Simulation summary

formula, symmetry, measured, theory, result
NiScS2, P3m1, -, r2SCAN, "intraband plasma frequency 3.08 eV; rms Fermi velocity ⟨v_F²⟩^(1/2) 3.40 ×10⁵ m/s; figure of merit ρ_0λ 18.3 ×10⁻¹⁶ Ω m²; ω_p,min 2.30 eV; largest principal plasma frequency 3.41 eV; figure of merit ρλ along the optimal transport axis 15.2 ×10⁻¹⁶ Ω m²"
La3AgGeTe7, P6_3, -, r2SCAN+rVV10, Ge 4s-band center vs. VBM (occupied states) -9.30 eV; germanium 4p occupation number per atom 2.4; tellurium 5s occupation number per atom 1.7; Te 5s-band center vs. VBM (occupied states) -10.77 eV; tellurium 5p occupation number per atom 4.4; Te 5p-band center vs. VBM (occupied states) -2.22 eV
BaIrSn2, Cmcm, -, r2SCAN, real part of the dielectric function at 633 nm 2.0; imaginary part of the relative permittivity at 633 nm 12
Li4PaNp3S8, R-3m, -, r2SCAN, DOS(E_F) (with SOC) 0.27 per eV per atom
ZrNbPd, P4/nmm, -, r2SCAN, σ_abs/V for a small spherical nanoparticle in water at λ = 400–700 nm 13 μm²/μm³; σ_abs/V for a small spherical nanoparticle in water at λ = 700–1350 nm 4.6 μm²/μm³
Zr5Zn3, P4/mmm, -, r2SCAN, "intraband plasma frequency 3.27 eV; rms Fermi velocity ⟨v_F²⟩^(1/2) 3.25 ×10⁵ m/s; figure of merit ρ_0λ 16.1 ×10⁻¹⁶ Ω m²; ω_p,min 1.97 eV; largest principal plasma frequency 3.75 eV; figure of merit ρλ along the optimal transport axis 12.7 ×10⁻¹⁶ Ω m²"
MgF2, Pa-3, MgF2 (P42/mnm): band gap 12.2 eV, r2SCAN + SOC, r2SCAN E_g w/ SOC 8.02 eV
Ca2NiSn6, Amm2, -, r2SCAN, (ρλ)_max (worst transport axis) 65.4 ×10⁻¹⁶ Ω m²
AgNpH2Cl8, P-1, -, r2SCAN+rVV10, hole effective mass along [001] 0.43 m0
YPt2Sn, P6_3/mmc, -, r2SCAN, σ_abs/V for a small spherical nanoparticle in water at λ = 400–700 nm 21 μm²/μm³; σ_abs/V for a small spherical nanoparticle in water at λ = 700–1350 nm 6.0 μm²/μm³
Cs3Sc2US6, C2/m, -, r2SCAN+rVV10, mean Bader atomic volume of cesium 33.8 Å³; mean Bader atomic volume of scandium 10.7 Å³; mean Bader atomic volume of uranium 21.0 Å³; mean Bader atomic volume of sulfur 30.3 Å³
RhAsP, P2_1/c, -, r2SCAN, elastic stiffness constant C11 308 GPa; elastic stiffness constant C12 77.0 GPa; elastic stiffness constant C13 86.9 GPa; elastic stiffness constant C22 381 GPa; elastic stiffness constant C23 72.2 GPa; elastic stiffness constant C33 317 GPa
YScGe2, Pmc21, -, r2SCAN, yttrium electric field gradient (V_zz) -1.96 ×10²¹ V/m²; η of the EFG at Y 0.68; scandium electric field gradient (V_zz) 0.59 ×10²¹ V/m²; η of the EFG at Sc 0.60; magnitude of e²qQ/h at the Sc site 3.15 MHz; max. NQR freq. (Sc) 0.649 MHz
Ca3Ag3P, Cmcm, -, r2SCAN, (ρλ)_max (worst transport axis) 174 ×10⁻¹⁶ Ω m²
Rb2In3, I4/mmm, -, HSE06, computed band gap 0.49 eV
Sr2MgIn2, C2/m, -, r2SCAN, DOS at the Fermi level 0.81 per eV per atom